Simulation summary

Formula  Case  Functional  Remark  EB(O 1s) (adsorbate-free surface E_vac = 0, calibrated to one experimental line) [eV]  Binding energy offset of the oxygen 1s photoemission peak from the substrate's own peak [eV]
amorphous SiO2 with 4.1 OH per nm²  O atom (in C4H11O2Si; bonded to C and Si) of the adsorbed product of the step O-Si(nPr)(OMe)2* + H2O → O-Si(nPr)(OH)(OMe)* + MeOH (earlier: Si(nPr)(OMe)3 binds at O-H and loses OMe as MeOH), coverage 0.69 per nm²  HSE06 ΔSCF on r²SCAN+rVV10 geometries  its lab check passed, but had no case like this; one small patch, and a learned potential made the glass; the surface is metastable, as it has a lower form; the product may have lower forms  537.79  -0.38